crystal, system, functional, remark, result
gaseous PH(NH2), name: amidohydridophosphorus, ωB97M-V//ωB97X-D3(BJ), a structure keeps a stray imaginary mode, proportion of P 3p character in the vertically ionised molecular orbital 76 %; proportion of N 2p character in the vertically ionised molecular orbital 22 %; RMS radius of the orbital vacated by vertical ionization 1.6 angstrom
gaseous PCl2, name: phosphorus dichloride, ωB97M-V//ωB97X-D3(BJ), -, proportion of P 3p character in the vertically ionised molecular orbital 71 %; proportion of Cl 3p character in the vertically ionised molecular orbital 27 %; RMS radius of the orbital vacated by vertical ionization 1.7 angstrom
gaseous PMe2(OtBu), name: (tert-butoxy)dimethylphosphine, ωB97M-V//ωB97X-D3(BJ), -, proportion of P 3p character in the vertically ionised molecular orbital 52 %; proportion of O 2p character in the vertically ionised molecular orbital 14 %; proportion of P 3s character in the vertically ionised molecular orbital 13 %; proportion of C 2p character in the vertically ionised molecular orbital 10 %; proportion of H 1s character in the vertically ionised molecular orbital 7 %; RMS radius of the orbital vacated by vertical ionization 1.7 angstrom
gaseous P(O)H2, name: dihydridooxophosphorus, ωB97M-V//ωB97X-D3(BJ), -, proportion of P 3p character in the vertically ionised molecular orbital 44 %; proportion of O 2p character in the vertically ionised molecular orbital 34 %; proportion of P 3s character in the vertically ionised molecular orbital 9 %; proportion of H 1s character in the vertically ionised molecular orbital 9 %; fraction of the vertically ionized orbital outside the occupied free-atom shells 4 %; RMS radius of the orbital vacated by vertical ionization 1.5 angstrom
gaseous PMe2(NHMe), name: dimethyl(methylamino)phosphine, ωB97M-V//ωB97X-D3(BJ), -, proportion of P 3p character in the vertically ionised molecular orbital 64 %; proportion of P 3s character in the vertically ionised molecular orbital 14 %; proportion of C 2p character in the vertically ionised molecular orbital 10 %; proportion of H 1s character in the vertically ionised molecular orbital 8 %; RMS radius of the orbital vacated by vertical ionization 1.6 angstrom
gaseous PH2F, name: fluorophosphine, ωB97M-V//ωB97X-D3(BJ), -, proportion of P 3p character in the vertically ionised molecular orbital 59 %; proportion of P 3s character in the vertically ionised molecular orbital 16 %; proportion of F 2p character in the vertically ionised molecular orbital 13 %; proportion of H 1s character in the vertically ionised molecular orbital 10 %; RMS radius of the orbital vacated by vertical ionization 1.4 angstrom
gaseous PH2(tBu), name: (tert-butyl)phosphine, ωB97M-V//ωB97X-D3(BJ), -, proportion of P 3p character in the vertically ionised molecular orbital 68 %; proportion of C 2p character in the vertically ionised molecular orbital 13 %; proportion of P 3s character in the vertically ionised molecular orbital 10 %; proportion of H 1s character in the vertically ionised molecular orbital 7 %; RMS radius of the orbital vacated by vertical ionization 1.7 angstrom